ZrSi<sub>2</sub> (Cmcm, #63), Pt on the Si site (Pt<sub>Si</sub>), most favorable crystallographically distinct site | DFT-r2SCAN | QTAIM atomic charge q(Pt) -1.35 e | Pt magnetic moment 0 μB | V<sub>rel</sub> 1.7 Å^3 | nearest Pt–Si separation 2.52 angstrom | nearest Pt–Zr separation 2.89 angstrom
wurtzite GaN, defect pair of As on the N site and Ca on the Ga site (As<sub>N</sub>–Ca<sub>Ga</sub>), lowest-energy configuration for each charge state | DD-r2SCAN (remark: not checked against measurements) | ΔV<sub>rel</sub> (q = +2, E<sub>F</sub> = E<sub>V</sub>) 24.9 Å^3 | relaxation volume in charge state +2 with the Fermi level at the conduction band minimum 36.9 Å^3 | rate of change of the formation energy with equibiaxial tensile strain in (001), charge +2, Fermi level at the top of the valence band -474 meV/% | dE_f/dε for uniaxial stress ∥ [100] (ε > 0 in tension, q = +2, E<sub>F</sub> = E<sub>VBM</sub>, min. over orientations) -236 meV/% | max. dE_f/dε over orientations (uniaxial stress ∥ [100], tensile ε > 0, q = +2, E<sub>F</sub> = E<sub>VBM</sub>) -40 meV/%
CoSi<sub>2</sub> (Fm-3m, #225), V_Si–Ar complex | DFT-r2SCAN (remark: not checked against measurements) | log₁₀ c<sub>v</sub> for 50% Ar trapping at 100 °C (c<sub>v</sub> in vacancies per host atom) -28.6 | log₁₀ c<sub>v</sub> for 50% Ar trapping at 400 °C (c<sub>v</sub> in vacancies per host atom) -15.7 | log₁₀ c<sub>v</sub> for 50% Ar trapping at 800 °C (c<sub>v</sub> in vacancies per host atom) -9.8
Mo (Im-3m, #229), ordered alloy with Fe substituting for 1 of 16 Mo atoms, uncharged Mo<sub>15</sub>Fe ordered cell, symmetry Pm-3m, pulled along [100] under uniaxial stress | DFT-r2SCAN | elastic strain energy per atom under a tensile strain of 12.5% 203.2 meV atom⁻¹ | elastic strain energy per atom under a tensile strain of 13.8% 234.3 meV atom⁻¹ | elastic strain energy per atom under a tensile strain of 15% 264.2 meV atom⁻¹
amorphous InGaZnO<sub>4</sub> surface with 6.9 OH groups per nm², those unreacted O-H bonds that were held in place (3 per cell) around the step O-H* + O-WF5* → (O)2WF4* + HF (earlier: WF6 binds at O-H and loses F as HF), 1.2 nm² surface cell | finite-field PBEsol (remark: not checked against measurements; one small patch, and a learned potential made the glass; the product may have lower forms; each bond is taken as a local mode) | total IR int. of their str. modes (after step, out-of-plane E-field) 57 km/mol
porous carbon-doped oxide (SiCOH) with a methyl-to-silicon ratio of 2:3 (Si<sub>27</sub>C<sub>18</sub>O<sub>45</sub>H<sub>54</sub> supercell), reaction Si-CH3 + HBr → Si-Br + CH4 of one molecule with one Si-CH3 bond, in the activated complex, from one site chosen for its low-lying saddle point, scissile bond 1.84 Å, target Si with a first shell of 3 O and 1 C, leaving C with 3 H and 1 Si at 111°, 111° and 111° to the scissile bond | r2SCAN+rVV10 (remark: the glass is a bond-switching model) | q<sub>Bader</sub>(attacked Si) 3.15 e | AIM charge on the departing carbon atom -0.32 e | atoms-in-molecules (AIM) net charge of the molecule's bromine -0.70 e | q<sub>Bader</sub>(transferred H) -0.03 e
surface-hydroxylated m-ZrO<sub>2</sub>(001) (7.5 OH_br/nm²), Hf atom (in Cl2HHfO; bonded to O and 2 Cl, and to 3 O of the surface) of the adsorbed product of the step O-HfCl3* + H2O → O-HfCl2(OH)* + HCl (earlier: HfCl4 binds at O-H and loses Cl as HCl), coverage = 0.93/nm2 | HSE06 ΔSCF on r2SCAN+rVV10 geometries (remark: its lab check passed, but had no case like this; its calibration, in a metal, may not carry over; the product may have lower forms; less sure for a transition metal in a compound) | Hf 4f7/2 core-level binding energy (CLBE, from the surface's pre-adsorption vacuum level, aligned to one measured peak) 21.79 eV
H<sub>3</sub>PO<sub>4</sub>-promoted aqueous hydrolysis of the Si–H bond in a Si(SiH<sub>3</sub>)<sub>2</sub>(OH)-H cluster representing silicon, 3 extra explicit H2O, [etchant] = 1 M, associative pathway | ωB97M-V/SMD//B3LYP-D4 (remark: this method missed its lab check) | G<sub>rel</sub> of the reactant complex (RC) at 25 °C, with the infinitely separated reactants set to zero 17.0 kJ/mol | relative Gibbs free energy of TS1 (Si-O bond forming and 2 H transfers, 25 °C, separated reactants set to zero) 99.9 kJ/mol | free-energy difference at 25 °C (first intermediate, an adduct, minus separated reactants) 90.8 kJ/mol | Gibbs free energy of the second intermediate (adduct) relative to the separated reactants at 25 °C 104.1 kJ/mol | Gibbs energy of the third transition state relative to the separated reactants, Si-H breaks and H transfer, 25 °C 107.5 kJ/mol | Gibbs free energy change from the separated reactants to the product complex at 25 °C -51.8 kJ/mol
bare (0001) face of beta-Si<sub>3</sub>N<sub>4</sub>, F atom (bonded to Si of the surface; one of 2 alike) of reacted XeF2 (split into Xe (on Si) and 2 × F (on Si)), coverage = 0.67/nm2 | PBEsol ΔSCF on r2SCAN+rVV10 geometries (remark: its lab check passed, but had no case like this; the surface is metastable, as it has a lower form; other products may be lower) | F 1s core-level binding energy (CLBE, from the surface's pre-adsorption vacuum level, aligned to one measured peak) 690.96 eV
Ga-Zn-O in the amorphous phase (Ga:Zn at. ratio 1:1), O atom (bonded to 2 Ga and 1 Zn; 2.84 Å from the defect) at an O vacancy with one H 2.2 Å away (charge -1; as H on metal; the missing O was bonded to 2 Ga and 2 Zn; the metals nearest to the vacant site are Ga at 1.4 Å, Ga at 1.6 Å, Zn at 2.1 Å, Zn at 2.6 Å and Zn at 2.7 Å) | DFT-r2SCAN (remark: not checked against measurements; a learned potential made the glass; metals trap two of the electrons; without the cell's charged background, about 0.2 eV higher per unit of positive charge; with the core hole its sign may differ) | initial-state ΔBE(O 1s) vs. the O mean in the defect-free film 0.12 eV | O 1s BE shift (initial state only, same atom, defective minus pristine) 0.07 eV
θ-Al2O3 (C2/m), Mg on Al's site next to N on O's site, charge +1, spin 1/2, on the O site with 3 Al at a mean 1.83 Å and the Al site with 6 O at a mean 1.93 Å, about C1 symmetry, nucleus: O with 3 Al at 1.76 to 1.88 Å, 2.56 Å from the atom with the most spin | DD-PBE0 on HSE06 geometries | ¹⁷O isotropic hyperfine coupling constant -8.45 MHz | ¹⁷O dipolar hyperfine coupling T (A∥ = a<sub>iso</sub> + 2T) -4.50 MHz | electric quadrupole interaction constant eQV_zz/h of O-17 2.98 MHz | spin-up minus spin-down electron count in the atom's Voronoi cell 0.024 electrons
amorphous In-Zn oxide (In:Zn = 1:2), O atom (neighbours Zn at 1.89 Å (which has 4 O), In at 2.06 Å (6 O), In at 2.09 Å (6 O)), defect-free, quenched sample 5, 1 eV broadening, energy scale calibrated to ZnO's measured peak | r2SCAN with a full core hole (remark: such values missed their lab check; a learned potential made the glass) | oxygen K-edge XAS onset (0.25 Mb cross-section threshold) 531.39 eV | center of mass of the O K-edge XAS spectrum between 528 and 548 eV 538.70 eV | X-ray absorption peak energy E<sub>p</sub> (O K edge, 1st of 3 peaks) 532.8 eV | O K-edge absorption peak energy (2nd of 3 peaks) 537.8 eV | position of the 3rd of 3 oxygen K-edge X-ray absorption peaks 545.6 eV
wurtzite AlN (P63mc), Ti on Al's site next to Y on Al's site, charge 0, spin 1/2, about Cs symmetry, nucleus: N with 2 Al at 1.84 Å, 1 Ti at 2.01 Å and 1 Y at 2.16 Å, 2.01 Å from the atom with the most spin | DFT-HSE06 | a<sub>iso</sub>(¹⁴N) -2.88 MHz | dipolar hyperfine coupling T of ¹⁴N (A∥ = A<sub>iso</sub> + 2T) 1.76 MHz | C<sub>Q</sub>(¹⁴N) -1.34 MHz | quadrupolar asymmetry parameter η<sub>Q</sub> 0.29 | spin-up minus spin-down electron count in the atom's Voronoi cell 0.037 electrons | net s-electron spin within the atom's projector augmented-wave sphere -0.001 electrons
bare (110) face of InP, Hf atom (bonded to 3 N and 5 C) of intact adsorbed HfCp(NMe2)3, coverage = 0.68/nm2 | r2SCAN ΔSCF on r2SCAN+rVV10 geometries (remark: not checked against measurements; less sure for a transition metal in a compound) | Hf 4f7/2 BE shift vs. Hf bound to 3 N and 5 C in CpHf(NMe2)3 vapor 0.67 eV | initial-state part of the Hf 4f7/2 shift (relative to Hf bonded to 3 N and 5 C in gaseous HfCp(NMe2)3) 1.75 eV | final-state (screening) part of the Hf 4f7/2 shift (relative to Hf bonded to 3 N and 5 C in gaseous HfCp(NMe2)3) -1.08 eV
a single Ni adatom on Au(111) | transition-state theory on r2SCAN+rVV10 (remark: this method missed its lab check on barriers; only a scale, as the barrier is under 3 kT) | hop frequency per pathway in the easiest direction at 250 °C 2.9e+11 s⁻¹ | hop frequency per pathway in the easiest direction at 400 °C 4.9e+11 s⁻¹
Ni_2 cluster on Si(111):H with each top-layer Si atom bonded to one H, lowest-energy structure found, surface reactions included | r2SCAN+rVV10 (remark: this method missed its lab check; an atom lies within the surface; the lowest form lies wholly beneath the top layer; includes the cost of raising sunken adatoms to the surface; it reacts with the surface, and a lower structure may well be missing) | E<sub>b</sub>/n relative to isolated adatoms (positive = attractive) 0.02 eV
SiHCl<sub>3</sub>* → SiCl<sub>3</sub>* + H* step on Si-terminated Mo<sub>3</sub>Si(110) at a CO precoverage of 3.0 nm⁻², supercell area of 1.35 nm² | harmonic transition-state theory on optB88-vdW//rev-vdW-DF2 (remark: the same calculation in rev-vdW-DF2 missed its lab check on clean surfaces' barriers; any barrier to entering the layer is left out; may be too fast, as any rise to the separated fragments isn't counted) | log10 of the unblocked reaction probability per gas-surface encounter at 300 °C (no blocking by the layer) -0.1
AlSb (F-43m), in shear on (111) along [-1-12], other stresses relaxed | DFT-r2SCAN | strain perpendicular to the slip plane at a shear strain of 1.4% 0.0 % | strain perpendicular to the slip plane at a shear strain of 3.5% 0.0 % | strain perpendicular to the slip plane at a shear strain of 7% 0.1 % | strain perpendicular to the slip plane at a shear strain of 10.5% 0.3 % | strain perpendicular to the slip plane at a shear strain of 14% 0.6 % | strain perpendicular to the slip plane at a shear strain of 17.5% 1.0 %
zircon-type HfSiO<sub>4</sub>, defect pair of Si on the Hf site and Y on the Hf site (Si<sub>Hf</sub>–Y<sub>Hf</sub>), charge 0, spin 1/2, about Cs symmetry, nucleus: O with 1 Si at 1.61 Å and 2 Hf at 2.12 to 2.27 Å, 2.7 Å from the atom with the most spin, mean of 2 alike | PBEsol on HSE06 geometries (remark: a lower, rearranged state exists) | ¹⁷O isotropic hyperfine coupling constant -0.42 MHz | ¹⁷O dipolar hyperfine coupling T (A∥ = a<sub>iso</sub> + 2T) -6.95 MHz | spin-up minus spin-down electron count in the atom's Voronoi cell 0.042 electrons
aqueous-phase Sn–O bond breaking by the OH⁻ anion in tin silicate modeled by the SnF<sub>3</sub>-OSi(OH)<sub>3</sub> cluster, 3 additional explicit water molecules, 1 M etchant, hydrolysis | ωB97M-V/SMD//B3LYP-D4 (remark: this method missed its lab check; includes the metal's uptake of water; the metal may hold too few waters; forms with a further bridge, which can be much lower, were left out) | electronic energy of the pre-reaction complex with respect to the separated reactants -297.9 kJ/mol | relative electronic energy of the Sn–O cleavage transition state (separated reactants as zero) -242.2 kJ/mol | electronic energy of the product complex relative to the isolated reactants -280.7 kJ/mol
In-Ga-O in the amorphous phase (In:Ga at. ratio 2:1), O atom (bonded to 1 In and 2 Ga; to 2 In and 2 Ga without the defect; 2.09 Å from the defect) at interstitial H (charge -1; as a hydroxyl; nearest metals Ga at 2.5 Å, In at 2.6 Å, In at 2.7 Å, Ga at 2.8 Å and In at 3.5 Å) | LAK on r2SCAN geometries (remark: such values missed their lab check; a learned potential made the glass; it may ionize in a larger cell; metals trap two of the electrons, and in HSE06 such forms are almost never as stable as charge +1) | nuclear quadrupole coupling constant C_Q of ¹⁷O -4.06 MHz
gas-phase ion-pair formation e⁻ + Te(tBu)Cl → Te(tBu)⁺ + Cl⁻ + e⁻ | ωB97M-V//ωB97X-D3(BJ) (remark: not checked against measurements) | E<sub>th</sub> (thermochemical, 0 K) 7.12 eV
hexagonal La2O3 (P-3m1), Hf on La's site next to Y on La's site, charge 0, spin 1/2, about C1 symmetry, nucleus: Hf with 6 O at 2.10 to 2.16 Å, part of the defect, 3.78 Å from the atom with the most spin | DFT-HSE06 | spin-up minus spin-down electron count in the atom's Voronoi cell 0.003 electrons | d-orbital spin population in the atom's PAW sphere 0.002 electrons
Cl substitutional for Al at the θ-CuAl₂ (211) twin boundary, one solute atom per 0.74 nm² | RPBE (remark: not checked against measurements) | ΔW<sub>sep</sub> per solute atom (Rice-Wang), as-cleaved solute site, negative for embrittlement -2.30 eV
Ta<sub>2</sub>Si (I4/mcm, #140), freestanding 0.41-nm-thick (100)-oriented thin film, 4-layer slab, Si-terminated on both sides | PBEsol on rescaled r2SCAN geometries | DOS at E<sub>F</sub> 0.896 states/(eV atom)
B-Ta<sub>2</sub>O<sub>5</sub>, Ru at an interstitial site (Ru<sub>i</sub>), Δμ<sub>i</sub> = 0 for all elements, relative to the elemental phases | DFT-HSE06 (remark: a lower state may be missing; a hybrid suits this metal reservoir poorly; not checked against measurements) | formation energy ΔE<sub>f</sub> with the Fermi level at the center of the bandgap -0.13 eV
Si diffusion along the coincidence interface of Rh(111) with bcc Ta(110), matched at 6:5 surface cells, rotated by 19.5°, Ta strained by -0.4% and -2.4% | RPBE (remark: the same calculation in r2SCAN missed its lab check; an idealized interface; metastable, as the host can rebuild around the defect) | segregation energy from the Rh lattice interior, most stable bulk site as reference (negative = stable segregation) -0.09 eV
Pt adatom on θ-TaN(0001) with 1 ML NH at the next N sites, no chemical reaction with the support | r2SCAN+rVV10 (remark: this method missed its lab check; the program warned about an electronic state; the slab's magnetism may be an artefact; an idealized termination) | energy required to remove the adatom from the surface to vacuum as a free atom 2.00 eV
clean Ge(001)-(2×1), reaction Si2H6(g) → Si2H5* + H* (dissociative adsorption; Si2H5 goes to the P atom and H to the Ge atom) at the two atoms of one dimer (bare Ge and bare P), 2.56 nm² supercell | transition-state theory on r2SCAN+rVV10 (remark: this method missed its lab check on barriers) | log10 of the reaction rate per free site in s⁻¹ from the gas at 1 Torr and 300 °C 1.7 | log10 of the reaction rate per free site in s⁻¹ from the gas at 1 Torr and 400 °C 1.7 | log10 of the reaction rate per free site in s⁻¹ from the gas at 1 Torr and 500 °C 1.6 | lg(k/s⁻¹), adsorbed state → TS, at 300 °C 8.4 | lg(k/s⁻¹), adsorbed state → TS, at 400 °C 8.9 | lg(k/s⁻¹), adsorbed state → TS, at 500 °C 9.3
HfZrO<sub>4</sub> (Cmmm, #65), Cu on the Zr site (Cu<sub>Zr</sub>) | r2SCAN with HSE06 band edges (remark: less sure for a partly filled d or f shell; a charge may not be stable; the carriers may be the host's own; the host's gap may be too narrow; this method missed its lab check) | E(3+/2+) - E<sub>VBM</sub> 0.16 eV | E<sub>CBM</sub> - E(3+/2+) 5.13 eV
Ru(0001) with 1 ML of H in fcc sites, N atom (bonded to 2 C and Si) of intact adsorbed SiH3(NEt2), coverage = 0.99/nm2 | r2SCAN ΔSCF on r2SCAN+rVV10 geometries (remark: not checked against measurements) | core-level N 1s binding-energy shift (relative to N bonded to 2 C and Si in gaseous SiH3(NEt2), after adding the adsorbate-free surface's work function) -0.81 eV | initial-state part of the N 1s shift (relative to N bonded to 2 C and Si in gaseous SiH3(NEt2), after adding the adsorbate-free surface's work function) 1.78 eV | final-state (screening) part of the N 1s shift (relative to N bonded to 2 C and Si in gaseous SiH3(NEt2), after adding the adsorbate-free surface's work function) -2.59 eV
N on Si's site near the interface of pseudomorphic Si0.75Ge0.25 on Si(001), 2.4 Å into the Si0.75Ge0.25 from interface 1, at a site bonded to 4 Si, Fermi level at the VBM of Si0.75Ge0.25, against N2 molecules and Si | DFT-r2SCAN (remark: one site in one model; not checked against measurements) | formation energy, charge state +1 1.53 eV | formation energy, charge state 0 1.43 eV | formation energy, charge state -1 1.81 eV